formula; symmetry; method; cell volume per atom [Å^3/atom]
YSc4AlN6; P3m1; TPSSh; 11.4